| formula | symmetry | theory | result |
|---|---|---|---|
| LaYO3(100) [Pnma] on BiInO3(010) [Pna21] | - | r2SCAN+rVV10 with HSE06 band edges | CBO (LaYO3 − BiInO3) 2.09 eV |
| Pt2Ag5 | C2/m | r²SCAN | main component V_zz of the EFG tensor at Pt 4.95 ×10²¹ V/m²; Pt quadrupolar asymmetry parameter η_Q 0.23 |
| Ti4Mn3Ga | P4/mmm | r²SCAN | bandwidth of spin-wave excitations 580 meV; spin stiffness D 1240 meV Å²; exchange stiffness 6.9 pJ/m |
| beta-LuAlB4 | - | r²SCAN | daylight transmission at 10 nm thickness 35 % |